Relaxed structures from a DFT study of Sb on P's site at the P core of the 30° Shockley partial in InP (F-43m)

They can include metastable forms and reference structures, such as a clean host or a free molecule. Learned potentials proposed many of the starting structures, and made any amorphous part.

The defect in the dipole's cell (In288P287Sb, charge -2), relaxed in r2SCAN:
576
Lattice="22.3452 -20.4671 0.9988 21.172 20.4671 -0.9253 0 0 16.707" pbc="T T T"
P 13.004 9.785 -0.4
In 27.555 7.221 -0.254
P 27.518 9.773 -0.254
In 15.432 10.627 -0.271
In 29.915 10.645 -0.337
P 17.903 6.387 -0.227
P 25.149 6.374 -0.195
In 20.319 7.228 -0.191
P 20.288 9.782 -0.204
In 22.702 10.629 -0.198
P 15.462 13.19 -0.245
P 22.699 13.182 -0.155
In 17.886 14.04 -0.167
In 25.109 14.032 -0.187
In 25.225 3.821 -0.135
P 17.95 16.597 -0.072
P 25.125 16.581 -0.098
In 15.86 0.429 0.005
In 20.374 17.467 -0.047
P 13.527 -0.492 0.102
In 27.991 -2.981 0.236
In 13.547 -3.047 0.262
P 30.527 -7.225 0.397
P 32.971 -3.739 0.371
In 11.186 -6.587 0.452
In 32.947 -6.319 0.486
P 11.235 -4.082 0.457
P 8.741 -7.288 0.628
In 6.354 -3.032 0.759
In 35.412 -2.926 0.852
P 6.412 -0.491 0.98
In 4.086 0.443 1.036
P 42.917 -0.441 1.108
In 40.537 0.428 1.171
P 4.362 2.996 1.25
In 6.793 3.848 1.245
P 35.612 -0.393 1.281
P 6.912 6.406 1.428
In 35.921 3.886 1.522
P 10.014 -0.7 1.642
P 35.968 6.436 1.56
In 9.364 7.195 1.629
P 11.954 2.916 1.724
P 33.517 3.126 1.692
In 31.147 7.283 1.703
P 31.135 9.822 1.731
In 11.793 10.674 1.667
In 14.35 3.816 1.836
P 14.259 6.382 1.769
P 28.763 6.382 1.83
P 16.659 9.789 1.827
In 26.321 10.633 1.842
P 19.205 2.98 1.95
In 28.826 3.824 1.891
P 21.536 6.382 1.904
In 16.678 7.23 1.853
In 23.945 7.228 1.895
P 23.912 9.782 1.886
In 19.078 10.634 1.884
P 19.09 13.192 1.924
P 26.317 13.183 1.883
In 21.506 14.045 1.942
P 31.258 -0.455 1.982
P 26.428 2.968 1.96
In 21.61 3.827 1.967
P 21.551 16.601 2.036
In 23.965 17.47 2.012
P 17.007 -0.433 2.128
P 24.174 -0.441 2.111
In 12.267 0.385 2.128
In 19.385 0.429 2.108
In 26.573 0.414 2.074
P 19.514 -17.479 2.305
In 21.924 -16.617 2.266
P 22 -14.057 2.343
In 21.991 -6.391 2.338
P 21.927 -3.835 2.258
In 17.117 -2.986 2.27
In 24.338 -2.992 2.27
In 33.502 0.66 2.335
In 17.198 -13.191 2.399
In 24.42 -13.21 2.356
P 17.199 -10.637 2.423
P 24.442 -10.649 2.379
In 19.607 -9.791 2.375
In 26.865 -9.809 2.438
P 19.581 -7.236 2.351
P 26.853 -7.247 2.393
In 14.765 -6.419 2.418
P 14.739 -3.87 2.358
P 29.227 -3.839 2.359
In 31.647 -2.952 2.396
In 12.39 -9.86 2.541
In 29.275 -6.397 2.466
In 10.01 -3.153 2.481
P 31.727 -10.688 2.569
P 12.388 -7.329 2.551
P 34.16 -7.216 2.602
In 7.55 -6.416 2.733
In 36.595 -6.398 2.831
P 7.57 -3.875 2.814
P 36.65 -3.838 2.924
In 39.098 -3.008 3.025
In 7.861 0.14 3.031
P 2.908 -0.438 3.104
P 39.354 -0.459 3.247
In 0.542 0.439 3.163
In 36.967 0.373 3.355
Sb 8.196 2.88 3.453
P 37.089 2.957 3.575
P 10.629 6.357 3.741
In 34.775 7.273 3.668
In 10.818 3.783 3.826
In 32.378 3.988 3.808
P 32.345 6.514 3.798
In 13.034 7.25 3.84
P 13.022 9.818 3.775
In 29.927 10.659 3.831
In 27.559 7.238 3.92
P 27.527 9.789 3.922
In 15.446 10.653 3.906
P 15.459 13.214 3.933
P 15.568 2.981 3.972
P 30.035 2.967 3.967
In 17.977 3.828 4.025
In 25.22 3.824 4.04
P 17.905 6.386 3.953
P 25.155 6.379 3.982
In 20.319 7.227 3.988
P 20.292 9.783 3.973
In 22.705 10.631 3.979
P 22.708 13.184 4.019
In 17.886 14.049 4.016
In 25.119 14.038 3.984
In 30.119 0.388 4.11
P 22.82 2.972 4.066
P 17.939 16.605 4.12
P 25.15 16.585 4.069
In 20.363 17.469 4.138
P 27.73 -0.452 4.2
P 20.579 -0.432 4.21
In 15.76 0.429 4.179
In 22.971 0.42 4.191
P 23.119 -17.471 4.35
In 20.714 -2.984 4.341
P 13.391 -0.45 4.257
In 18.307 -16.627 4.402
In 25.553 -16.617 4.374
P 25.626 -14.056 4.449
In 20.795 -13.207 4.438
P 23.205 -7.242 4.436
In 18.372 -6.388 4.441
P 18.315 -3.835 4.37
P 25.56 -3.845 4.379
In 13.501 -3.005 4.42
In 27.979 -2.994 4.422
P 18.385 -14.063 4.476
In 28.063 -13.239 4.537
P 28.093 -10.664 4.534
P 20.81 -10.647 4.463
In 15.997 -9.792 4.522
In 23.225 -9.801 4.464
P 15.972 -7.243 4.51
In 25.624 -6.401 4.468
P 32.984 -3.731 4.546
P 13.6 -10.654 4.625
In 30.518 -9.804 4.64
P 30.53 -7.227 4.572
In 11.163 -6.447 4.619
P 11.143 -3.916 4.61
In 32.949 -6.315 4.663
P 8.75 -7.268 4.799
In 6.382 -3.002 4.95
In 35.45 -2.971 5.025
P 6.532 -0.476 5.146
In 33.587 0.653 5.133
In 4.185 0.416 5.168
P 42.865 -0.438 5.311
In 40.48 0.427 5.382
P 35.829 -0.472 5.489
P 4.389 2.979 5.471
P 6.928 6.376 5.646
In 6.83 3.801 5.688
In 35.947 3.896 5.68
P 35.977 6.443 5.743
P 9.807 -0.581 5.826
In 9.373 7.191 5.807
In 11.794 10.674 5.846
P 33.56 3.103 5.865
P 14.261 6.387 5.948
In 31.142 7.305 5.904
P 31.132 9.844 5.914
P 11.957 2.916 5.979
In 28.815 3.835 6.033
P 28.761 6.393 6.003
In 16.678 7.233 6.031
P 16.662 9.793 6.002
In 26.322 10.635 6.02
P 19.201 2.981 6.133
P 26.42 2.971 6.134
In 14.341 3.819 6.057
In 21.608 3.825 6.147
P 21.536 6.38 6.083
In 23.946 7.228 6.071
P 23.913 9.782 6.064
In 19.082 10.635 6.061
P 19.098 13.191 6.098
P 26.317 13.184 6.059
In 21.514 14.048 6.115
P 31.465 -0.383 6.185
P 21.566 16.602 6.206
In 23.981 17.474 6.175
P 16.963 -0.426 6.289
P 24.148 -0.444 6.303
In 12.073 0.344 6.32
In 19.352 0.428 6.278
In 26.536 0.417 6.274
In 21.913 -16.617 6.442
P 21.922 -3.836 6.445
In 17.087 -2.978 6.444
P 19.5 -17.48 6.481
P 21.998 -14.057 6.52
In 24.418 -13.205 6.538
P 19.579 -7.233 6.535
In 21.989 -6.391 6.519
P 14.699 -3.837 6.524
P 29.256 -3.817 6.532
In 24.332 -2.993 6.452
In 17.205 -13.185 6.576
P 17.202 -10.632 6.607
P 24.446 -10.644 6.554
In 19.609 -9.788 6.556
In 26.871 -9.803 6.607
P 26.864 -7.239 6.565
In 14.749 -6.387 6.593
In 29.289 -6.381 6.64
In 31.677 -2.908 6.573
P 31.729 -10.691 6.745
In 12.377 -9.809 6.713
P 12.361 -7.27 6.707
In 9.936 -2.943 6.694
P 34.158 -7.216 6.781
In 7.55 -6.415 6.907
In 36.593 -6.401 7.023
P 7.566 -3.886 7
P 36.641 -3.844 7.132
In 39.081 -2.994 7.215
P 2.949 -0.434 7.239
In 7.976 0.313 7.313
In 0.577 0.435 7.317
P 39.298 -0.442 7.472
In 36.91 0.452 7.61
P 8.144 2.898 7.705
P 37.092 3.007 7.763
In 34.762 7.285 7.842
P 10.592 6.323 7.92
In 10.59 3.732 7.967
In 32.363 3.907 7.955
P 32.354 6.458 7.962
In 13.007 7.218 8.014
P 13.01 9.795 7.953
In 29.92 10.671 8.012
P 29.998 3.001 8.131
P 17.904 6.388 8.131
In 27.557 7.231 8.1
P 27.525 9.785 8.1
In 15.437 10.634 8.083
P 15.466 13.196 8.11
In 30.174 0.454 8.213
P 15.574 2.979 8.167
P 22.818 2.971 8.248
In 17.977 3.831 8.21
In 25.222 3.824 8.221
P 25.151 6.378 8.162
In 20.319 7.23 8.166
P 20.294 9.787 8.152
In 22.707 10.637 8.155
P 22.713 13.192 8.196
In 17.891 14.043 8.189
In 25.124 14.053 8.156
P 25.16 16.604 8.245
P 27.782 -0.435 8.345
P 17.958 16.599 8.285
In 20.384 17.466 8.311
P 13.351 -0.43 8.43
P 20.538 -0.431 8.392
In 15.724 0.423 8.355
In 22.938 0.417 8.378
P 23.104 -17.473 8.527
In 25.528 -16.618 8.545
P 18.288 -3.827 8.547
In 20.692 -2.983 8.518
In 18.322 -16.618 8.587
P 25.629 -14.054 8.624
In 20.8 -13.205 8.616
P 20.818 -10.646 8.638
In 23.232 -9.798 8.64
P 23.214 -7.24 8.61
In 18.356 -6.382 8.619
In 25.632 -6.396 8.639
P 25.575 -3.838 8.551
In 13.469 -2.977 8.603
In 27.994 -2.98 8.59
P 18.392 -14.057 8.654
In 28.061 -13.21 8.711
P 28.088 -10.644 8.711
In 15.984 -9.782 8.698
P 15.952 -7.228 8.685
P 30.528 -7.228 8.75
P 32.972 -3.741 8.726
P 13.579 -10.63 8.799
In 30.52 -9.804 8.813
In 11.147 -6.404 8.79
In 32.947 -6.321 8.842
P 11.106 -3.876 8.771
P 8.746 -7.261 8.977
In 6.392 -2.97 9.101
In 35.412 -2.928 9.208
P 6.513 -0.422 9.293
In 4.156 0.439 9.33
P 42.931 -0.444 9.484
In 40.548 0.425 9.539
P 35.611 -0.396 9.638
P 4.416 2.993 9.617
In 6.883 3.794 9.729
P 6.926 6.372 9.802
In 35.921 3.886 9.873
P 35.971 6.435 9.909
P 33.516 3.127 10.044
In 9.363 7.196 9.98
In 11.794 10.67 10.023
P 9.794 -0.562 10.126
P 11.886 2.921 10.107
P 14.247 6.38 10.124
In 31.151 7.298 10.055
P 31.134 9.84 10.082
In 14.285 3.814 10.21
In 28.829 3.831 10.243
P 28.768 6.39 10.182
In 16.668 7.225 10.207
In 23.94 7.226 10.25
P 16.657 9.787 10.181
P 23.909 9.781 10.241
In 19.077 10.635 10.238
In 26.317 10.635 10.195
P 26.309 13.185 10.235
P 31.26 -0.454 10.334
P 19.191 2.975 10.315
P 26.432 2.971 10.312
In 21.599 3.82 10.326
P 21.53 6.376 10.261
P 19.097 13.193 10.278
In 21.516 14.05 10.293
In 26.575 0.417 10.425
P 21.576 16.607 10.39
In 23.995 17.478 10.355
P 16.901 -0.423 10.491
P 24.177 -0.441 10.46
In 12.062 0.369 10.51
In 19.306 0.42 10.465
In 21.918 -16.619 10.625
P 21.927 -3.837 10.608
In 17.063 -2.974 10.627
In 24.338 -2.992 10.62
P 19.511 -17.482 10.661
P 22.001 -14.059 10.699
In 17.2 -13.189 10.75
In 24.42 -13.209 10.712
P 24.443 -10.647 10.733
In 19.609 -9.791 10.726
P 19.582 -7.236 10.7
P 26.853 -7.241 10.744
In 21.992 -6.391 10.689
P 14.666 -3.822 10.711
P 29.23 -3.839 10.711
In 31.649 -2.951 10.75
In 33.502 0.662 10.688
P 17.202 -10.636 10.771
In 26.863 -9.8 10.786
In 14.733 -6.374 10.774
In 29.277 -6.397 10.818
P 31.727 -10.688 10.924
In 12.364 -9.77 10.892
P 12.329 -7.217 10.901
In 9.915 -2.946 10.872
P 34.161 -7.219 10.958
In 7.538 -6.417 11.076
In 36.596 -6.4 11.187
P 7.551 -3.884 11.159
P 36.653 -3.84 11.279
In 39.101 -3.011 11.38
P 3.001 -0.429 11.447
In 7.875 0.395 11.399
In 0.609 0.43 11.518
P 39.355 -0.463 11.606
In 36.968 0.37 11.711
P 8.114 2.942 11.821
P 37.087 2.954 11.926
In 34.771 7.283 12.005
In 10.573 3.72 12.124
P 10.582 6.313 12.098
P 32.346 6.518 12.147
P 13.007 9.787 12.132
In 32.379 3.991 12.16
In 12.998 7.208 12.193
In 29.929 10.661 12.185
P 15.529 2.967 12.329
P 30.037 2.969 12.318
P 17.891 6.374 12.308
P 25.156 6.379 12.334
In 20.308 7.221 12.343
In 27.56 7.24 12.272
P 20.288 9.78 12.327
P 27.527 9.792 12.274
In 15.431 10.635 12.259
In 22.703 10.634 12.332
P 15.456 13.2 12.287
In 25.127 14.053 12.337
P 22.823 2.969 12.417
In 17.948 3.815 12.383
In 25.222 3.823 12.392
P 22.715 13.192 12.374
In 17.883 14.042 12.368
P 25.175 16.609 12.43
P 27.733 -0.451 12.549
P 20.568 -0.438 12.536
In 22.963 0.416 12.532
In 30.121 0.39 12.461
P 17.945 16.6 12.473
In 20.371 17.466 12.486
In 15.647 0.414 12.57
P 23.126 -17.475 12.7
In 25.556 -16.623 12.704
P 18.305 -3.837 12.703
P 25.563 -3.842 12.728
In 20.705 -2.989 12.684
P 13.229 -0.432 12.692
In 18.303 -16.629 12.755
P 18.386 -14.066 12.825
P 25.629 -14.058 12.8
In 20.794 -13.207 12.789
P 20.811 -10.648 12.813
In 23.225 -9.799 12.815
P 15.966 -7.24 12.84
P 23.207 -7.241 12.785
In 18.368 -6.39 12.785
In 25.624 -6.396 12.818
In 13.456 -2.977 12.807
In 27.982 -2.994 12.773
In 28.06 -13.216 12.872
P 13.594 -10.641 12.943
P 28.089 -10.647 12.882
In 15.996 -9.789 12.864
P 30.53 -7.224 12.926
P 32.984 -3.731 12.9
In 30.518 -9.801 12.991
In 11.117 -6.354 13.002
In 32.95 -6.316 13.017
P 11.051 -3.787 13.019
P 8.736 -7.263 13.15
In 6.422 -3.006 13.282
In 35.45 -2.972 13.378
P 6.652 -0.448 13.488
In 4.247 0.429 13.536
In 33.584 0.655 13.485
P 42.889 -0.441 13.651
In 40.498 0.426 13.729
P 35.825 -0.473 13.841
P 4.424 2.989 13.793
In 6.869 3.829 13.858
In 35.946 3.895 14.027
P 6.921 6.395 13.973
P 35.976 6.442 14.078
P 33.559 3.104 14.217
In 9.36 7.201 14.155
In 11.793 10.67 14.199
P 11.834 2.879 14.3
P 14.23 6.353 14.304
In 31.142 7.299 14.256
P 31.13 9.837 14.266
In 14.265 3.781 14.39
In 28.817 3.832 14.385
P 21.533 6.376 14.433
P 28.76 6.389 14.354
In 16.655 7.21 14.383
In 23.943 7.223 14.422
P 16.649 9.774 14.355
P 23.906 9.776 14.416
In 19.07 10.624 14.413
In 26.315 10.624 14.372
P 26.301 13.173 14.418
P 31.464 -0.382 14.538
P 19.206 2.974 14.474
P 26.422 2.969 14.485
In 21.611 3.821 14.496
P 19.093 13.183 14.451
In 21.51 14.044 14.468
In 23.981 17.475 14.531
P 16.98 -0.441 14.609
P 24.15 -0.446 14.642
In 19.366 0.421 14.609
In 26.538 0.416 14.621
P 21.566 16.601 14.56
P 19.5 -17.481 14.831
In 21.911 -16.618 14.786
P 21.924 -3.839 14.786
In 17.098 -2.992 14.787
In 24.334 -2.995 14.801
P 21.997 -14.057 14.871
In 17.205 -13.187 14.923
In 24.415 -13.203 14.882
P 17.202 -10.635 14.947
P 24.443 -10.641 14.906
In 19.609 -9.791 14.904
P 19.581 -7.237 14.877
P 26.861 -7.23 14.917
In 14.757 -6.413 14.936
In 21.99 -6.393 14.868
P 14.713 -3.864 14.855
P 29.255 -3.815 14.885
In 31.677 -2.906 14.926
In 12.096 0.373 14.884
In 12.38 -9.834 15.04
In 26.864 -9.791 14.955
P 12.367 -7.295 15.019
In 29.288 -6.379 14.994
P 31.726 -10.686 15.1
P 34.158 -7.22 15.134
In 9.933 -3.118 15.244
In 7.536 -6.457 15.263
In 36.593 -6.404 15.374
P 7.529 -3.92 15.363
P 36.64 -3.846 15.484
In 39.08 -2.994 15.563
P 2.98 -0.43 15.591
In 0.594 0.432 15.659
In 7.667 0.421 15.691
P 39.296 -0.441 15.812
P 8.086 2.955 15.941
In 36.909 0.456 15.957
P 9.939 -0.659 16.103
P 37.091 3.011 16.115
In 34.766 7.263 16.184
In 10.564 3.727 16.332
In 32.361 3.901 16.309
P 10.577 6.314 16.272
P 32.353 6.451 16.315
In 12.999 7.207 16.373
P 15.585 2.97 16.481
P 29.996 2.998 16.485
In 17.988 3.832 16.545
In 30.171 0.451 16.567
P 22.823 2.969 16.596
P 20.562 -0.434 16.724
P 27.778 -0.436 16.697
In 22.956 0.416 16.721
P 23.106 -17.475 16.865
In 18.323 -16.616 16.939
In 25.526 -16.616 16.865
P 18.309 -3.839 16.885
P 25.571 -3.838 16.905
In 20.708 -2.986 16.864
P 18.388 -14.055 17.005
P 25.625 -14.054 16.968
In 20.798 -13.204 16.967
In 28.049 -13.194 17.043
P 20.815 -10.644 16.991
In 15.989 -9.802 17.044
In 23.23 -9.798 16.994
P 15.966 -7.251 17.024
P 23.211 -7.239 16.963
In 18.367 -6.393 16.965
In 25.63 -6.396 16.996
P 13.587 -10.657 17.128
P 28.084 -10.632 17.055
In 30.518 -9.8 17.169
